First-principles data

When Na3Li3HgBr8 [#166] is calculated with r2SCAN+rVV10, the computed direct gap E_g^dir is 2.29 eV and the computed band-gap energy (incl. SOC) is 2.25 eV.